DFT results

## Ga8AsN7 [Fm-3m]
PET-OMat-S (machine-learned potential) results
remark: doubtful: the cell and its end members may not have kept one structure
GaN–GaAs mixing energy (Fm-3m endmembers as reference): 256.2 meV atom⁻¹